{"compound": "Ba4LaO5", "space_group": "I4", "system": "(100) surface, 4.3 Å film", "method": "HSEsol", "electron work function [eV]": 1.94}